DFT results

At the DFT-PBEsol level, Rb6AuCuO2 (space group P-6m2, #187) (ε_biax = +1.2% in the (0001) plane) shows an energy relative to the unstrained cell of 0.441 meV/atom and a mean in-plane stress, positive in tension of 0.231 GPa. At the DFT-PBEsol level, ordered PbZr0.5Ti0.5O3 (space group Amm2, #38) (ε_biax = +1.5% in the (001) plane) shows a longest distance from Pb to its first shell of neighbours of 2.678 Å and a strain normal to the (001) plane of -1.297 %. At the PET-OMat-S (machine-learned potential) level, Ca3Cu2FeO6 (space group P4/mmm, #123) shows a lowest optical phonon at the zone centre (negative if imaginary) of 73.73 cm⁻¹. According to CHGNet 0.3.0+D3(BJ) (machine-learned potential), alpha-AlPO4 (ε_biax = -0.8% in the (0001) plane) has an energy relative to the unstrained cell of 0.195 meV/atom and a mean in-plane stress, positive in tension of -0.362 GPa. According to DFT-PBE, ZrNb4VN6 (space group P3m1, #156) (in the RuNb4VN6 lattice) has a density of states within about 0.4 eV of the Fermi level of 0.522 states/eV per atom. According to DFT-r2SCAN, a two-dimensional structure of SbBiSeTe2 (remark: doubtful: it includes the strain energy of another functional's geometry) has an energy of formation of -0.24 eV/atom. At the SevenNet-0 (machine-learned potential) level, CuTlO2 (space group P63/mmc, #194) (at 12 gigapascals) shows an enthalpy relative to the P4/mmm structure of 25.34 meV/atom. At the DFT (LDA) level, Sr2CoWS6 (space group Fm-3m, #225) (at 8 gigapascals) (remark: doubtful) shows a density of states within about 0.2 eV of the Fermi level of 0.509 states/eV per atom and a spin polarisation near the Fermi level of 2.95 %. According to RPBE, corundum V2O3 (space group R-3c) has a net moment of 0.45 μB/atom. According to DFT (LDA), MnRhIn2 (space group Fm-3m, #225) (at 3 gigapascals) has a net moment of 0.88 μB/atom. According to DFT-PBEsol, ZrSnS2Se2 (space group P3m1, #156) (remark: doubtful: it includes the strain energy of another functional's geometry) has an energy of formation of -0.93 eV/atom. According to r2SCAN+D3(BJ), WMo2ReS8 (space group Pmm2) has a density of states within about 0.4 eV of the Fermi level of 0.243 states/eV per atom. According to revPBE+D3(BJ), SnSi2O6 (space group C2, #5) has a mean electron mass of 0.58 m_e. At the PET-OMat-S (machine-learned potential) level, half-Heusler ZrCoSb (space group F-43m, #216) shows an energy of formation of -0.76 eV/atom. According to DFT-PBEsol, Li4SrSe2I2 (space group P4/mmm) has a bulk modulus of 24 GPa. At the optB88-vdW level, Ti2CS2 (space group I4/mmm, #139) shows a density of states within about 0.2 eV of the Fermi level of 0.308 states/eV per atom.